crystal; symmetry; system; theory; ΔEf [eV]
Li3SbTe4; P-43m, no. 215; neutral point defect Va(Sb), 32-atom simulation cell, with respect to the elemental phases; PET-OMat-S (machine-learned potential); 0.69
GaAlP2; R3m; neutral Ga vacancy, 28-atom cell, from the pure elements; DFT-PBEsol; 4.64
ZrTa2C3; P-3m1; neutral Ta vacancy, 24-atom cell, from the pure elements; DFT-PBEsol; 6.11
HfZrGeSnO8; I-4, no. 82; neutral point defect Li(i), 24-atom simulation cell, with respect to the elemental phases; DFT-PBEsol; 0.63